With r2SCAN+rVV10, we obtain for Al2Sn3N4 (space group P3m1) an atomic volume of 17 Å³/atom. Calculations on NaScGe2S6 (space group C2/c) with r2SCAN+rVV10 yield an atomic volume of 22 Å³/atom. Calculations on VSbF8 (space group P1) with r2SCAN+rVV10 yield an atomic volume of 14 Å³/atom. With r2SCAN+rVV10, we obtain for MoAuAsS (space group P3m1) an atomic volume of 18 Å³/atom. Calculations on BeBPO4F2 (space group Fdd2) with r2SCAN0 yield an atomic volume of 11 Å³/atom. With r2SCAN+U, we obtain for Co2IrO4 (space group Pmn21) an atomic volume of 11 Å³/atom. With PBEsol, we obtain for Ba4Tc3O12 (space group R-3m) an atomic volume of 13 Å³/atom. Calculations on KNaTiF6 (space group Pna21) with r2SCAN+rVV10 yield an atomic volume of 15 Å³/atom.